Q: What does r2SCAN meta-GGA give for ZrO2 [Pca21] (polar orthorhombic structure, axes b < c < a, in tension along [100], other stresses relaxed)?
A: The lateral strain ε_lat parallel to [010] at 5.6% axial extension is -1.0 %, the lateral strain ε_lat parallel to [010] at 6.2% axial extension is -0.7 % and the lateral strain ε_lat parallel to [010] at 7.5% axial extension is -1.2 %.

Q: What does r²SCAN with half a core hole give for an O atom (neighbours Zn at 1.97 Å (which has 4 O), Zn at 2.03 Å (4 O), In at 2.08 Å (5 O), In at 2.15 Å (5 O)) in amorphous InGaZnO_x (In/Ga/Zn molar ratio 1/1/2) (defect-free, melt-quenched sample 8, broadened by 1 eV, energy scale aligned to the experimental peak of ZnO) (remark: such values missed their lab check; a learned potential made the glass)?
A: The O K-edge XANES onset energy at σ = 0.25 Mb is 531.47 eV, the O K-edge XAS intensity-weighted average energy (IWAE, 528–548 eV) is 538.79 eV, the O K-edge XAS peak position (1st of 3 peaks) is 535.1 eV, the energy of the 2nd of 3 maxima in the oxygen K-edge X-ray absorption spectrum is 538.5 eV and the energy of the 3rd of 3 absorption maxima at the oxygen K edge is 542.6 eV.

Task: estimate the HSE06 hybrid DFT result for one F atom replacing one O atom in amorphous Ga-Zn oxide (Ga:Zn atomic ratio 1:2) (on a host O site, original nearest neighbours Ga (1.86 Å), Ga (1.88 Å) and Zn (1.96 Å)) (remark: a learned potential made the glass; not checked against measurements; one site in one model).
Answer: Fermi level, counted upwards from the conduction band minimum, at which the ion takes two electrons and parts into a neutral O vacancy and a distant ion (charge +1) 0.17 eV

Task: estimate the r²SCAN+rVV10 result for a shorted capacitor of wurtzite Al0.67Sc0.33N (0001) on Al(111) and under Ru(0001) (8 cation planes thick, ordered alloy with zigzag chains of the rarer cation, fcc Al and hcp Ru strained to fit the film, abrupt single-domain model, polarized away from the top interface, at the interface that the polarization points toward) (remark: not checked against measurements).
Answer: d(outermost film cations–first electrode plane) 2.70 Å, buckling Δz of the first electrode plane 0.03 Å, net Bader charge on the half of the electrode adjacent to the interface -2.93 e/nm², average Bader charge of the film's outermost N atoms -2.24 e and maximum N–cation rumpling at the film's termination (positive for N outward) -0.51 Å

Q: What does B3LYP-D4/C-PCM give for the second intermediate in the aqueous cleavage of the Si-Ge bond of SiH2(GeH3)-GeH3 (a cluster model of SiGe) by HF (6 further explicit waters, etchant at 1 mol/L, associative path; at this point: with the bond broken and a new group on the center)?
A: The interatomic distance r(Si-Ge) for the bond to the departing group is 3.554 Å, the Si–F bond distance (new bond) is 1.687 Å and the angle between the newly bound group and the leaving group at the reaction center is 164 degrees.

Q: What does rev-vdW-DF2 give for gaseous Zr(C8H13O3)4 (C8H13O3 has SMILES CC([O-])=CC(=O)OC(C)(C)C) (from the crystal with space group I41/a, Z = 2 per primitive cell)?
A: The lowest harmonic wavenumber is 9 cm⁻¹.

Q: What does rev-vdW-DF2 give for SiH3N(CH3)2 adsorbed on Si-terminated PtSi(011) (axes b < a < c) precovered with 6.3 Cl per nm² (1.58 nm² cell)?
A: The net atoms-in-molecules (AIM) charge of the adsorbate is 0.11 e, the adsorption-induced work function change is -0.35 eV and the wavenumber of the stiffest harmonic adsorbate mode is 3016 cm⁻¹.

Task: estimate the optB86b-vdW on r²SCAN geometries result for Mn_i migration in C1 Hf1 [Fm-3m, No. 225] (remark: not checked against measurements).
Answer: migration barrier in all three dimensions 1.03 eV and dissolution energy of Mn at the rate-limiting saddle point (reference: bulk manganese) 7.54 eV